DFT results

[RPBE//rev-vdW-DF2] the reaction SiF2* → SiF* + F* on Mo(110): activation energy (E_a) relative to the adsorbed reactant state = 0.30 eV, transition-state energy relative to the gas-phase reactant = -1.62 eV